- RuW$_3$O$_8$ (No. 71): PBEsol transverse wave speed c$_T$ in a polycrystalline solid 3.508 km/s, θ$_D$ from elastic constants 527.3 K
- TaMo$_3$ (No. 71), +4.5% shear strain between [010] and [001]: EAM (force field) lowest ω$_{opt}$(Γ) (< 0 if imaginary) 133.2 1/cm
- ZrCo$_2$P$_2$ (No. 164), at 4.5 GPa: WC electronic density of states near the Fermi level (within about 0.2 eV) 0.818 states/eV per atom
- full-Heusler HfPd$_2$Sn, -1.6% biaxial strain in the (001) plane: SevenNet-l3i5 (machine-learned potential) (remark: without LO-TO splitting) highest Γ-point phonon frequency 148 1/cm
- ordered ScTe$_{0.5}$S$_{0.5}$ (No. 194), -3.6% biaxial strain in the (0001) plane: LDA electronic density of states near the Fermi level (within about 0.2 eV) 0.258 states/eV per atom, strain energy 26.96 meV atom⁻¹, half-trace of the in-plane stress tensor (compression negative) -6.114 GPa
- InAl$_3$P$_2$Sb$_2$ (No. 156): HISS V/N 25.7 Å³ per atom
- ordered Ba$_{0.5}$Sr$_{0.25}$Ca$_{0.25}$ (No. 99): PBEsol (remark: doubtful) ħω_p,c 1.875 eV
- MgHg2S3 (P3m1): PBEsol bulk elastic modulus 59 GPa
- Ba$_2$ZrTiN$_4$ (No. 82): PBEsol lowest ω$_{opt}$(Γ) (< 0 if imaginary) 100.1 1/cm, average electronic part of the relative permittivity 7.403, isotropically averaged refractive index n(λ → ∞) 2.721, Δn (n$_e$ − n$_o$) -0.160
- TlBi (No. 123): PBEsol calculated E$_{gap}$ 0.00 eV
- SbS (No. 164): PET-OMat-S+D3(BJ) (machine-learned potential) (remark: without LO-TO splitting) highest Γ-point phonon frequency 263 1/cm
- NbRhGe (No. 216): LDA bulk elastic modulus 202 GPa